We ran r2SCAN on a neutral Cu vacancy in CaIrCu (Imma) and found that its change of the net moment by a vacancy is -0.67 μB. When a neutral missing Ag atom in Ag2InBSe4 (I-4) is calculated with r2SCAN+rVV10, the change of the net moment by a vacancy is 0.00 μB. We ran r2SCAN on a neutral missing N atom in La2Zr2N3 (C2/m) and found that its change of the net moment by a vacancy is 0.03 μB. We ran r2SCAN+U on a neutral missing O atom in MgFe2O(AsO4)2 (Pnma) and found that its change of the net moment by a vacancy is 0.00 μB. When a neutral O vacancy in Mg2CoV2O8 (Cmce) is calculated with r2SCAN+U, the change of the net moment by a vacancy is 2 μB. When a neutral missing Cu atom in LaPd2Cu (Pnma) is calculated with r2SCAN, the change of the net moment by a vacancy is 0.00 μB. We ran r2SCAN+rVV10 on a neutral missing Se atom in Bi3SbSe6 (P21/m) and found that its change of the net moment by a vacancy is 0.00 μB. When a neutral missing O atom in pre-perovskite lead titanate (I4/m) is calculated with r2SCAN+U, the change of the net moment by a vacancy is 0.00 μB. When a neutral missing O atom in Zn2HfO4 (C2/m) is calculated with r2SCAN, the change of the net moment by a vacancy is 0.00 μB. When a neutral missing Al atom in ordered Ga0.5Al0.5N (Pna21) is calculated with r2SCAN, the change of the net moment by a vacancy is 3 μB. We ran r2SCAN on a neutral missing Au atom in BaAuSn3 (I4mm) and found that its change of the net moment by a vacancy is 0.00 μB. We ran r2SCAN+rVV10 on a neutral missing S atom in wurtz-stannite Cu2CdSiS4 and found that its change of the net moment by a vacancy is 0.00 μB. We ran r2SCAN on a neutral C vacancy in Zr2Al3C4 (P63/mmc) and found that its change of the net moment by a vacancy is 0.00 μB. When a neutral missing Ba atom in BaPtAl6 (P4/mmm) is calculated with r2SCAN, the change of the net moment by a vacancy is 0.00 μB. When a neutral missing Ir atom in ZrMnIr (Imma) is calculated with r2SCAN, the change of the net moment by a vacancy is 0.00 μB. We ran r2SCAN on a neutral missing Zn atom in MgZn2Te3 (Cc) and found that its change of the net moment by a vacancy is 0.00 μB. When a neutral missing S atom in antimony thiophosphate (P-1) is calculated with r2SCAN+rVV10, the change of the net moment by a vacancy is 0.00 μB. When a neutral missing O atom in Mg3NiO4 (Pm-3m) is calculated with r2SCAN+U, the change of the net moment by a vacancy is 0.00 μB. When a neutral Se vacancy in AgGa2AsSe2 (I-4m2) is calculated with r2SCANh, the change of the net moment by a vacancy is 0.00 μB. When a neutral Co vacancy in Fe5Co4Ge (C2/m) is calculated with r2SCAN, the change of the net moment by a vacancy is -1.74 μB. We ran r2SCAN on a neutral missing Ta atom in ScTaGe (I4/mmm) and found that its change of the net moment by a vacancy is 0.00 μB. When a neutral missing O atom in Ruddlesden–Popper Sr3Rh2O7 is calculated with r2SCAN, the change of the net moment by a vacancy is -2.02 μB. We ran r2SCAN on a neutral Mo vacancy in Na5GdMo4O16 (I41/a) and found that its change of the net moment by a vacancy is -2 μB. When a neutral missing Ga atom in LaGaTe2 (R-3m) is calculated with r2SCAN, the change of the net moment by a vacancy is 0.00 μB.